DFT results

r2SCAN+rVV10 run on P6/mmm ThNi2(10-11)/P6322 CaTa4O11(11-20) interface finished: d_min (film–substrate) = 1.95 Å, interface dipole Δ = -1.44 eV